r2SCAN ΔSCF gives an O atom (bonded to 1 H at 0.99 Å and 3 Hf at 2.23 to 2.66 Å; bonded to the added H; 2.8 Å into the amorphous HfO2 from the electrode's outer plane) at H on O's site (1.9 Å into the amorphous HfO2 from the electrode's outer plane) in a stack of metal-insulator-metal structure with Pt(111) electrodes and an amorphous HfO$_{2}$ dielectric (remark: atoms' shifts narrowly missed their lab check; one small model of the interface; the stack has a lower, rebuilt form; includes a wider rearrangement of the stack; atoms move off their sites; the shift's zero is unsure by a few tenths of an eV) a shift in the oxygen 1s core-electron binding energy from its mean between 3 and 5.5 Å from the metal in defect-free amorphous HfO$_{2}$ of 0.97 eV.
PBEsol ΔSCF on r2SCAN+rVV10 geometries predicts that an O atom (bonded to S, and to Ru of the surface) of intact adsorbed SOCl2 on Ru(0001), with a quarter layer of O in hcp hollows (2×2) (coverage 0.99 per nm²) (remark: not checked against measurements; at best metastable, as a reacted form is lower) has an O 1s BE shift (after adding the work function of the surface without adsorbates, reference: O attached to S in SOCl$_{2}$ vapor) of -2.06 eV.
r2SCAN ΔSCF on HSE06 geometries gives an O atom (bonded to 3 Hf at 2.06 to 2.12 Å; 3.3 Å from the defect's centre; 1.8 Å into the amorphous HfO2 from the interface) at interstitial O (charge -2; 1.1 Å into the amorphous InGaZnO4 from the interface) in a stack of amorphous HfO2 on amorphous InGaZnO4 (remark: atoms' shifts narrowly missed their lab check; one small model of the interface; includes a wider rearrangement of the stack; atoms move off their sites) an O 1s binding energy shift relative to the average inside the defect-free amorphous HfO$_{2}$ of -0.38 eV.
r2SCAN ΔSCF on HSE06 geometries gives an O atom (bonded to 2 Si at 1.61 to 1.62 Å with an angle of 133°; 5.0 Å from the defect's centre; 1.9 Å into the amorphous SiO2 from the interface) at an O vacancy (charge 0; 3.1 Å into the amorphous SiO2 from the interface) in a stack of amorphous Al$_{2}$O$_{3}$ film on amorphous SiO$_{2}$ (remark: atoms' shifts narrowly missed their lab check; one small model of the interface) a XPS binding-energy shift of O 1s from the same atom's defect-free value of -0.09 eV.